First-principles data

ferroelectric NbLiO₃, Br_{O} defect | r²SCAN | d_min(Br–Li), q = 0: 2.27 Å | displacement of Br from the lattice site in charge state 0: 0.35 Å